DFT results

- ferroelectric LiTaO3 (space group R3c), Ca substituting for Li, 1 in 8: AM05 (remark: doubtful) total spin moment per cell 0.010 μ_B, highest spin magnetic moment among all atomic sites 0.002 μ_B
- double perovskite strontium aluminum tantalate, selenium on the tantalum site (SeTa), 1 in 4: PBEsol total spin moment per cell 1 μ_B, highest spin magnetic moment among all atomic sites 0.176 μ_B
- SrVZnF6 (space group P312), neutral vacancy on the fluorine sublattice (v_F), 27-atom cell: SOGGA total spin moment per cell 8 μ_B, highest spin magnetic moment among all atomic sites 2.433 μ_B
- YGaAl6N8 (space group P-42m), neutral vacancy on the aluminum sublattice (VAl) (site 2 of 3), 32-atom cell: LDA (remark: doubtful: the moment doesn't fit the electron count, so bands are partly filled on this k-mesh) total spin moment per cell 1.457 μ_B, highest spin magnetic moment among all atomic sites 0.202 μ_B
- InGa5AsSb5 (space group P3m1), neutral Sb vacancy (site 5 of 5), 36-atom cell: TM (remark: doubtful: the moment doesn't fit the electron count, so bands are partly filled on this k-mesh) total spin moment per cell 0.556 μ_B, highest spin magnetic moment among all atomic sites 0.058 μ_B
- GeBi2Te4 (space group R-3m), palladium on the germanium site (PdGe), 1 in 4: r2SCAN+rVV10 total spin moment per cell 2 μ_B, highest spin magnetic moment among all atomic sites 0.625 μ_B
- Zn2GaNO2 (space group Cmc21), Pb substituting for Ga, 1 in 6: HLE17 (remark: doubtful) total spin moment per cell 0.923 μ_B
- Sr2ScRuO6 (space group R-3), neutral vacancy on the strontium sublattice (VSr), 30-atom cell: r²SCAN (remark: not the ground state; doubtful) total spin moment per cell 7 μ_B